Compound & Space group & Theory & Result \\
\hline
tetragonal V$_{2}$O(PO$_{4}$) & - & DFT (r2SCAN) & particle elongation (Gibbs–Wulff construction) 1; degree of flatness of the equilibrium particle shape 1.09; average surface energy γ$_{avg}$ of the Wulff particle 1.30 J/m^2; formation energy of a 5 nm nanoparticle -2.424 eV atom⁻¹; sphericity Ψ of the equilibrium particle shape 0.93 \\
CsNa$_{3}$In$_{4}$Te$_{8}$ & Pccm, No. 49 & r2SCAN+rVV10 & particle elongation (Gibbs–Wulff construction) 1.73; degree of flatness of the equilibrium particle shape 1.11; area fraction of the dominant facet family in the Wulff shape 26 %; average surface energy γ$_{avg}$ of the Wulff particle 0.33 J/m^2; formation energy of a 5 nm nanoparticle -0.679 eV atom⁻¹; sphericity Ψ of the equilibrium particle shape 0.90 \\
galena (lead(II) sulfide) & Fm$\bar{3}$m, No. 225 & rev-vdW-DF2 & particle elongation (Gibbs–Wulff construction) 1; degree of flatness of the equilibrium particle shape 1; average surface energy γ$_{avg}$ of the Wulff particle 0.41 J/m^2; formation energy of a 5 nm nanoparticle -0.513 eV atom⁻¹; sphericity Ψ of the equilibrium particle shape 0.92 \\
Y$_{7}$InN$_{7}$ & P4/nmm, No. 129 & DFT (r2SCAN) & particle elongation (Gibbs–Wulff construction) 1; degree of flatness of the equilibrium particle shape 7.33; area fraction of the dominant facet family in the Wulff shape 78 %; average surface energy γ$_{avg}$ of the Wulff particle 0.33 J/m^2; formation energy of a 5 nm nanoparticle -1.712 eV atom⁻¹; sphericity Ψ of the equilibrium particle shape 0.51 \\
SbAs3O6 & P21 & r2SCAN+rVV10 & particle elongation (Gibbs–Wulff construction) 1.56; area fraction of the dominant facet family in the Wulff shape 63 % \\
Zr$_{3}$O$_{2}$ & R$\bar{3}$c, No. 167 & DFT (r2SCAN) & particle elongation (Gibbs–Wulff construction) 1.05; degree of flatness of the equilibrium particle shape 1; average surface energy γ$_{avg}$ of the Wulff particle 1.70 J/m^2; formation energy of a 5 nm nanoparticle -2.096 eV atom⁻¹; sphericity Ψ of the equilibrium particle shape 0.95 \\
Sr2Pt(OH)2S2 & C2/m & DFT (r2SCAN) & particle elongation (Gibbs–Wulff construction) 1.74; degree of flatness of the equilibrium particle shape 1.13; area fraction of the dominant facet family in the Wulff shape 23 %; average surface energy γ$_{avg}$ of the Wulff particle 0.47 J/m^2; formation energy of a 5 nm nanoparticle -1.659 eV atom⁻¹; sphericity Ψ of the equilibrium particle shape 0.87 \\
LaBO3 & Pnma & DFT (r2SCAN) & particle elongation (Gibbs–Wulff construction) 1.03; degree of flatness of the equilibrium particle shape 1.28; area fraction of the dominant facet family in the Wulff shape 30 %; average surface energy γ$_{avg}$ of the Wulff particle 0.89 J/m^2; formation energy of a 5 nm nanoparticle -3.253 eV atom⁻¹; sphericity Ψ of the equilibrium particle shape 0.92 \\